Task: estimate the HSE06 result for cubic ScPb$_2$TaO$_6$ (under 12 GPa).
Answer: volume 12.6 Å³ per atom

Task: estimate the MS-PBEl result for IrCo2GeSi2 (Amm2).
Answer: density of states within about 0.2 eV of the Fermi level 0.530 states/eV per atom, spin polarisation near the Fermi level -22.53 % and largest spin moment on one atom 0.677 μB

Task: estimate the PET-OMat-S (machine-learned potential) result for Al8N2P4SbAs (Amm2).
Answer: volume 18.8 Å³ per atom

Task: estimate the PBEsol result for CaFeSi2O6 (C2/c) (spins ferromagnetic).
Answer: formation energy -2.59 eV per atom
When CaFeSi2O6 (clinohedenbergite, C2/c) is measured, the formation enthalpy is -2839 kJ/mol (298 K, assessed, adjusted to phase-equilibrium data).

Q: What does r2SCAN give for Pd$_6$Au$_5$Ag intermetallic (#10)?
A: The bulk modulus is 164 GPa.

Q: What does rev-vdW-DF2 give for α-NbO2 (I41/a) (+0.5% biaxial strain in the (001) plane)?
A: The energy relative to the unstrained cell is 0.665 meV/atom and the mean in-plane stress, positive in tension is 1.714 GPa.

Task: estimate the PBEsol result for HfSnSi$_2$O$_8$ (#119).
Answer: lowest optical phonon at the zone centre (negative if imaginary) 134.5 cm⁻¹, mean electronic relative permittivity 3.975, long-wavelength refractive index (mean over directions) 1.994 and birefringence (extraordinary less ordinary index) 0.036

Task: estimate the SevenNet-0 (machine-learned potential) result for As$_2$O$_2$Te (#139) (remark: doubtful: it relaxed to a cell whose proportions differ from the given one's by over 8%).
Answer: lowest optical phonon at the zone centre (negative if imaginary) -66.14 cm⁻¹

Task: estimate the PBE+U result for gadolinium iron germanide (GdFe$_6$Ge$_6$) (#63).
Answer: formation energy -0.26 eV per atom

Q: What does rVV10 give for tin vanadium platinum selenide (SnVPt$_2$Se$_8$) (#10)?
A: The net magnetic moment is 0.11 μB per atom.

Task: estimate the PBEsol result for titanium chromium aluminum carbide (Ti$_3$CrAl$_2$C$_2$) (#156).
Answer: formation energy -0.62 eV per atom

Task: estimate the optPBE-vdW result for La$_{12}$PdAuIn$_4$ intermetallic (#189).
Answer: density of states within about 0.4 eV of the Fermi level 1.370 states/eV per atom

Q: What does PET-OMat-S (machine-learned potential) give for Sc3FeSn (Pm-3m)?
A: The volume is 22.0 Å³ per atom.

Q: What does HSE06 give for LiCa$_5$Zn$_5$Sn intermetallic (#44)?
A: The theoretical band gap is 0.00 eV.

Q: What does r2SCAN give for Mg2Ru3O8 (C2/m)?
A: The volume is 10.9 Å³ per atom.

Task: estimate the HSE06 result for platinum gallium germanide (Pt$_6$GaGe) (#121).
Answer: theoretical band gap 0.00 eV